{"formula": "orthorhombic Co₂Pt", "sg": "Pnma", "case": "neutral cobalt on the platinum site (Co_Pt), supercell size: 24 atoms", "xc": "SOGGA11", "density of electronic states g(E) within roughly 0.4 eV on either side of the Fermi level [states/eV per atom]": 1.222, "spin polarisation near the Fermi level [%]": -56.82, "net spin magnetic moment per cell [μ_B]": 32.19, "maximum site-projected spin moment [μ_B]": 1.800}